We ran r2SCAN+rVV10 on triclinic Hg2 I5 Na1 (space group P1, triclinic) and found that its formation energy is -0.57 eV/atom.